rhombohedral perovskite lanthanum aluminum oxide, Co diffusing interstitially, path: the lowest for long-range travel, charge 0; r2SCAN (remark: rough, as the host's stress is far from linear; a rival form or path lies close; the supercell may bias an open shell's anisotropy; depends on the cell's size; not checked against measurements); slope of migration energy vs. tensile biaxial strain in the (001) plane: -36 meV/%; minimum strain derivative of the migration barrier over orientations, uniaxial stress along [100] (tensile strain positive): -41 meV/%; largest (most positive) strain coefficient of the migration energy among orientations, under uniaxial tension along [100]: 28 meV/%
baddeleyite (zirconium oxide), Fe diffusing interstitially, path: the lowest for long-range travel along one line, charge +3; r2SCAN (remark: a change of spin could lower the barrier; a rival form or path lies close; the supercell may bias an open shell's anisotropy; not checked against measurements); slope of migration energy vs. tensile biaxial strain in the (001) plane: 68 meV/%; strain coefficient of the migration energy under uniaxial tension along [100]: 36 meV/%
cubic yttrium(III) oxide (Ia-3, #206), Mn diffusing interstitially, path: the lowest for long-range travel, charge +3; r2SCAN (remark: depends on the cell's size; a rival form or path lies close; the supercell may bias an open shell's anisotropy; not checked against measurements); biaxial strain sensitivity of the activation energy for migration, (001) plane, tension positive, signed minimum over orientations: -124 meV/%; biaxial strain sensitivity of the activation energy for migration, (001) plane, tension positive, signed maximum over orientations: 165 meV/%; minimum strain derivative of the migration barrier over orientations, uniaxial stress along [110] (tensile strain positive): -136 meV/%; largest (most positive) strain coefficient of the migration energy among orientations, under uniaxial tension along [110]: 138 meV/%
cubic scandium(III) oxide, W diffusing interstitially, path: the lowest for long-range travel, charge +2; PBEsol (remark: the supercell may bias an open shell's anisotropy; not checked against measurements); biaxial strain sensitivity of the activation energy for migration, (001) plane, tension positive, signed minimum over orientations: -125 meV/%; biaxial strain sensitivity of the activation energy for migration, (001) plane, tension positive, signed maximum over orientations: 198 meV/%; minimum strain derivative of the migration barrier over orientations, uniaxial stress along [110] (tensile strain positive): -85 meV/%; largest (most positive) strain coefficient of the migration energy among orientations, under uniaxial tension along [110]: 157 meV/%
θ-aluminium oxide, Fe diffusing interstitially, path: the lowest for long-range travel along one line, charge +3; PBEsol (remark: a rival form or path lies close; the supercell may bias an open shell's anisotropy; not checked against measurements); slope of migration energy vs. tensile biaxial strain in the (001) plane: -23 meV/%; strain coefficient of the migration energy under uniaxial tension along [100]: -6 meV/%